DFT results

r2SCAN+rVV10 run on unsupported 8-cation-layer Hf0.5Zr0.5O2 (110) slab cleaved from the monoclinic P21/c phase, Hf and Zr in alternate planes, with 3 NH3 taken up on each face per 38 Å² cell (remark: not checked against measurements; some molecules are loosely bound and turn easily; sensitive to the arrangement of H) finished: mean bond length of NH2 with 2 nearest-neighbour cations at the face of lower vacuum energy = 2.29 angstrom, atoms-in-molecules (AIM) charge averaged over NH2 species bonded to 2 cations on the face with the lower-lying vacuum level = -0.62 e, mean Bader charge of NH3 bound to no cations (at the face with the lower vacuum level) = 0.01 e, average bond length of NH3 bonded to 1 cation on the surface with the lower vacuum level = 2.36 angstrom, average net Bader charge of NH3 with 1 cation neighbor at the lower-vacuum-level surface = 0.05 e, average M–O_3c bond length at the lower-vacuum-level surface = 2.11 angstrom